Computed values

1. LaF3(0001), ligand transfer F* + Al(CH3)3 → CH3* + AlF(CH3)2, which hands CH3 to a top La atom (originally bonded to 9 F), 1.33 nm² cell: transition-state theory on RPBE//r2SCAN+rVV10 (remark: r2SCAN+rVV10 missed its lab check on barriers; a higher saddle may lie on the way; a lower path may exist; the products lie above the transition state) log10 of the reaction rate per free site (s⁻¹) from the gas at 1 Torr and 250 °C -14.2, log10 of the reaction rate per free site (s⁻¹) from the gas at 1 Torr and 350 °C -12.1, base-10 logarithm of the forward rate constant in s⁻¹ at 150 °C, with the adsorbed state as the initial state -5.7